Computed values

r2SCAN meta-GGA predicts that La2Rh2CuGe3 in Amm2 has an average Bader volume per La atom of 21.8 Å^3, an average Bader volume per Rh atom of 18.8 Å^3, an average Bader volume per Cu atom of 18.4 Å^3 and an average Bader volume per Ge atom of 19.5 Å^3. HSE06 hybrid DFT predicts that TlSrTeI in R3m has a calculated bandgap energy of 3.0 eV. r2SCAN meta-GGA predicts that RhAsTe in Pca21 has a Te 5s orbital occupancy per atom of 1.8, a band center ε_5s − E_VBM of occupied Te states of -11.76 eV, a Te 5p orbital occupancy per atom of 4.0 and a band center ε_5p − E_VBM of occupied Te states of -3.62 eV. r2SCAN meta-GGA gives Sc4Ru5Sn in P4/mmm an average volume per atom of 16 Å3/atom. r2SCAN meta-GGA gives Mn3PdS6 in R-3 a max. atomic-sphere spin moment m_s of 3.56 μB. r2SCAN meta-GGA gives La8Sn2Si in C2/m an average Bader volume per La atom of 29.8 Å^3, an average Bader volume per Sn atom of 41.0 Å^3 and an average Bader volume per Si atom of 33.5 Å^3. r²SCAN+rVV10 predicts that Y8Ge3PTe4 in R-3m has an Y 4d orbital occupancy per atom of 2.0, a Ge 4s orbital occupancy per atom of 1.4, an occupied Ge 4s band centre relative to E_F of -8.19 eV, a Ge 4p orbital occupancy per atom of 3.3, an occupied Ge 4p band centre relative to E_F of -1.72 eV and a P 3p orbital occupancy per atom of 4.0. r2SCAN meta-GGA gives Y2AuGe in Amm2 an average QTAIM charge of Y of 1.73 e, an average QTAIM charge of Au of -1.84 e and an average QTAIM charge of Ge of -1.62 e. r²SCAN+rVV10 gives C10H8I3InO2 in P-1 an average Bader volume per In atom of 20.2 Å^3, an average Bader volume per H atom of 6.7 Å^3, an average Bader volume per C atom of 10.2 Å^3, an average Bader volume per O atom of 13.5 Å^3 and an average Bader volume per I atom of 54.8 Å^3. r2SCAN meta-GGA gives LaAuGa in Pnma a magnitude of e²qQ/h at the Ga site of 29.3 MHz and a highest Ga NQR frequency of 14.6 MHz. r2SCAN meta-GGA gives RbBa2P5O15 in Pc an energy separation ΔE to the next valence band of 0.00 eV. r2SCAN meta-GGA predicts that Zr2FeIr3Si4 in P-4m2 has a Fermi-level DOS projected onto Zr 4d orbitals (per eV per Zr atom) of 0.79, a Fermi-level DOS projected onto Fe 3d orbitals (per eV per Fe atom) of 0.81, a Fermi-level DOS projected onto Ir 5d orbitals (per eV per Ir atom) of 0.28 and a Fermi-level DOS projected onto Si 3p orbitals (per eV per Si atom) of 0.17. r2SCAN meta-GGA predicts that MgZn11Ga in C2/m has a Fermi-level density of states of 0.24 per eV per atom. r²SCAN+U gives Cs2Fe(SO4)2·6H2O in P2_1/c a ΔE to next VB (same spin) of 0.00 eV and an E_VBM − E_VBM(opposite spin) of 1.48 eV. r2SCAN meta-GGA predicts that Cu4AuZn in P2_1/m has a calculated SOC-corrected band gap of 0.00 eV. r²SCAN shifted to the HSE06 gap predicts that Al2WO6 in P4_2/mnm has a direct absorption onset at α = 1 μm⁻¹ of 4.07 eV, a calculated offset of the absorption onset above the band gap of 1.02 eV, a direct absorption onset at α = 10 μm⁻¹ of 4.72 eV, a direct optical absorption coefficient α at λ = 589 nm of 0.00 per μm and an ideal solar cell efficiency for a 0.5 μm thick absorber with direct absorption only of 0.2 %. r2SCAN meta-GGA gives FePS in P2/m a net magnetic moment μ of 0.0 μ_B/atom. HSE06 hybrid DFT predicts that C12H10Cl2N2O6 in P-1 has a calculated bandgap energy of 3.9 eV. r2SCAN meta-GGA predicts that Au5As3 in Amm2 has an average volume per atom of 20 Å3/atom. r2SCAN meta-GGA predicts that VPd5As in P4/mmm has an elastic shear modulus of 62.4 GPa, a modulus of elasticity of 167 GPa, a Poisson's ratio σ of 0.33, a density of 10.1 g/cm3, a bulk modulus of elasticity of 168 GPa and a universal anisotropy index (5G_V/G_R + K_V/K_R − 6) of 0.25. r2SCAN meta-GGA gives NbCoNiZn in F-43m a real part of the dielectric function at 633 nm of 2.5 and an ε″(633 nm) of 35. r²SCAN+U predicts that CoFeP2O7 in P1 has a Pugh's ductility index (B/G) of 2.31, a v_l of 7.03 km/s, a sound velocity v_T (shear mode) of 3.68 km/s, a Debye velocity of 4.12 km/s, a Θ_D of 552 K and a minimum lattice thermal conductivity κ_min of 1.6 W/m·K. r²SCAN+rVV10 gives Cs5AgBr4 in I4/mmm a formation energy of -1.6 eV atom⁻¹. r²SCAN+rVV10 predicts that Ba2LaSnS5 in Cmc21 has an average Bader volume per Ba atom of 26.9 Å^3, an average Bader volume per La atom of 21.6 Å^3, an average Bader volume per Sn atom of 19.8 Å^3 and an average Bader volume per S atom of 31.5 Å^3. r²SCAN+rVV10 predicts that BaYAuTe3 in P2_1/m has an electron mass parallel to the b-axis of 0.28 m0, an electron effective mass at 7° from the a axis of 0.30 m0 and a conduction-band effective mass at 7° from the normal to the (001) plane of 1.5 m0. HSE06 hybrid DFT gives double perovskite La2MgZrO6 a calculated bandgap energy of 5.9 eV. r²SCAN+rVV10 gives barium aluminum sulfide in I422 a d_NN(Al–S) of 2.26 Å and a d_NN(Ba–S) of 3.27 Å. r²SCAN+U gives SrNiReO6 in C2 an effective mass m_n* for electrons 3° away from [101] of 2.8 m0, an electron mass parallel to the b-axis of 4.7 m0 and an effective mass m_n* for electrons 2° away from [10−1] of 14 m0. r2SCAN meta-GGA predicts that Ca4Au5Sn3 in Cm has an average Bader volume per Ca atom of 14.2 Å^3, an average Bader volume per Au atom of 29.1 Å^3 and an average Bader volume per Sn atom of 27.4 Å^3. r2SCAN meta-GGA gives MgZrAu2 in P4/mmm a plasma frequency of 6.31 eV, a √⟨v_F²⟩ of 7.80 ×10⁵ m/s, a product of resistivity and mean free path of 10.1 ×10⁻¹⁶ Ω m², a lowest plasma frequency ω_p of 5.36 eV, a maximum plasma energy ħω_p of 6.74 eV and a ρ × λ (best axis) of 8.78 ×10⁻¹⁶ Ω m². r²SCAN+rVV10 gives Rb3Mg2PuCl9 in P-3m1 an energy above hull (E_hull) of 46 meV per atom, a cohesion energy of 3.71 eV atom⁻¹, a density of 3.49 g/cm3 and a formation energy with SOC of -2.247 eV atom⁻¹. r2SCAN meta-GGA predicts that Nb5W4 in I4/mmm has a Fermi-level density of states of 0.70 per eV per atom.